When BeGeN2 (P-4m2) is calculated with HSE06 hybrid DFT, the volume is 9.1 Å³/atom.

When ReF4 (I4/mmm) is calculated with optB86b-vdW, the volume is 12.4 Å³/atom.

We ran r2SCAN meta-GGA on InPb2 (P-3m1) and found that its volume is 29.7 Å³/atom.

When Ta3Rh3Sb4 (I-43d) is calculated with r2SCAN meta-GGA, the volume is 19.0 Å³/atom.

We ran HSE06 hybrid DFT on TiPtSi (Pnma) (treated as non-magnetic) and found that its volume is 14.6 Å³/atom.

When Nb11Bi2 (I4/mmm) is calculated with DFT (PBEsol), the volume is 19.4 Å³/atom.

We ran r2SCAN meta-GGA on ZnIn2SiAs4 (I-42m) and found that its volume is 24.8 Å³/atom.

When RnF2 (P63/mmc) is calculated with HSE06+D3, the volume is 26.2 Å³/atom.

We ran r2SCAN meta-GGA on CaRuSi3 (I4mm) and found that its volume is 17.1 Å³/atom.

When LaTa2O5N (P21) is calculated with r2SCAN meta-GGA, the volume is 13.1 Å³/atom.

We ran r²SCAN+rVV10 on KNaGa2Te4 (C2/c) and found that its volume is 33.4 Å³/atom.

We ran r²SCAN+rVV10 on Mg3Cd5Sb8 (P1) and found that its volume is 28.6 Å³/atom.